Simulation summary

With PBEsol+SOC, we obtain for wurtzite zinc polonide a total energy per atom referenced to the zinc-blende (B3) structure of 12.60 meV atom⁻¹.
Calculations on NiAs-type magnesium monosulfide [P6₃/mmc] with PBEsol yield a total energy per atom referenced to the zinc-blende (B3) structure of -50.80 meV atom⁻¹.